Simulation summary

r²SCAN predicts that LiSnF3 in R3m has a ρ of 4.53 g cm⁻³, a decomposition energy (negative if stable) of 14 meV atom⁻¹ and a cohesive energy Ec of 4.19 eV atom⁻¹.
As measured, NaMgF3 (orthorhombic perovskite, Pnma) has a density of 3.058 g/cm³ (298 K). HSE06 predicts that cubic perovskite NaMgF3 has a theoretical smallest direct gap of 8.72 eV, a ρ of 2.90 g cm⁻³ and a decomposition energy (negative if stable) of 44 meV atom⁻¹.
isotropic Eliashberg theory in r2SCAN gives ScZn2Ge in P4/mmm an isotropic Eliashberg Tc of 0.0 K.
r2SCAN+rVV10 gives InSiHS in No. 31 a conduction-band effective mass of 0.38 m0.
strained cells' stresses (r2SCAN) gives Ba2Mg2GeN4 in No. 72 (temperature: 300, bands: hse06, carriers: electrons, doping: 19) a longitudinal elastic constant supplied to AMSET of 146 GPa.
r2SCAN+rVV10 predicts that BiSbTeS2 in R-3m has a formation enthalpy of -0.30 eV atom⁻¹.
Boltzmann equation in r2SCAN predicts that Li4TiGeO6 in No. 8 (temperature: 300) has a κl,avg at room temperature (r²SCAN) of 11.2 W/m·K, a worst-direction phonon thermal conductivity kph at room temperature (Boltzmann transport, r2SCAN) of 9.28 W/m·K, a κph anisotropy ratio (max/min, 300 K, r2SCAN-BTE) of 1.49, a ⟨Γ/ω⟩ (phonon BTE, r2SCAN, 300 K) of 1.5 % and a relative coherence contribution to the lattice thermal conductivity at room temperature (BTE, r2SCAN) of 3 %.
r²SCAN gives SrSmO(BO3) in No. 155 a volume per atom of 13.9 Å^3/atom.
As measured, V2O5 (Pmmn) has a static permittivity of 13.8. r²SCAN predicts that V2O5 in No. 5 has an ε(0) of 48.2.
r²SCAN predicts that Au5Cd in P-62m has a ρ of 17.00 g cm⁻³, a decomposition energy (negative if stable) of 3 meV atom⁻¹, a cohesive energy Ec of 3.13 eV atom⁻¹ and a density of states at the Fermi level of 0.26 per eV per atom.
r²SCAN predicts that Ba2YPaO6 in No. 225 has a ρ of 6.73 g cm⁻³ and a cohesive energy Ec of 6.77 eV atom⁻¹.
r²SCAN predicts that Pd3Cd in No. 139 has a formation enthalpy of -0.30 eV atom⁻¹.
the Bethe-Salpeter equation (on r2SCAN's bands) gives NaScAs2O7 in C2 (gap: G0W0) a BSE-calculated electron–hole binding energy of the lowest-lying spin-singlet exciton of 1.076 eV, an E(first bright exciton) − E(S1) of 0.000 meV, an energy difference ΔE between the first non-dark singlet state and the lowest singlet state of 0.000 meV, a total oscillator strength of the lowest bright exciton of 0.28 per nm³, a f_osc (first bright exciton, optimal polarization) of 0.8 per nm³ and a ΔEST of 325.3 meV.
r²SCAN gives Cd6In5 in P4/mmm a total magnetic moment per atom of 0.00 Bohr magnetons per atom.
HSE06 gives BeAs2 in No. 98 a theoretical Eg of 1.51 eV.
r²SCAN gives Hf3ZrN4 in No. 221 a volume per atom of 11.7 Å^3/atom.
r2SCAN+D4 predicts that V2Te4O13 in P21/c has a total magnetic moment per atom of 0.00 Bohr magnetons per atom.
Measurements on HfO2 (phase not stated) find a smallest direct gap of 5.9 eV. HSE06 predicts that HfO2 in No. 62 has a theoretical smallest direct gap of 6.27 eV.
PBEsol, quasi-harmonic to first order gives Yb2Pd2In in P4/mbm a direction-averaged linear CTE at room temperature from PBEsol of 14.7 ppm/°C, an average αL (PBEsol, 300–1000 K) of 15.2 ppm/°C, a thermodynamic Gruneisen parameter γth from PBEsol at room temperature of 1.72 and an isochoric thermal pressure coefficient at room temperature calculated with the PBEsol functional of 3.41 MPa/K.
r²SCAN predicts that Y2ZrO5 in No. 2 has a total magnetic moment per atom of 0.00 Bohr magnetons per atom.
r2SCAN+rVV10 gives MgS in No. 216 a max. k_t² of 2.5 %, a piezoelectric charge coefficient d33 along the direction of its maximum of 6.0 pC/N, a largest e33 over all crystal orientations of 0.38 C/m², a g33,max of 102.8 mV m/N, a hydrostatic piezoelectric coefficient dh of 0.0 pC/N and a maximum shear piezoelectric coefficient of 10.4 pC/N.
r²SCAN predicts that VCrB2 in Amm2 has a ρ of 6.03 g cm⁻³, a decomposition energy (negative if stable) of 1 meV atom⁻¹, a cohesive energy Ec of 5.80 eV atom⁻¹ and a density of states at the Fermi level of 0.55 per eV per atom.
r2SCAN+rVV10 predicts that Na4PtH4 in No. 87 has a total magnetic moment per atom of 0.05 Bohr magnetons per atom.
r2SCAN+rVV10 gives CaHgCl4 in I41/a a total magnetic moment per atom of 0.00 Bohr magnetons per atom.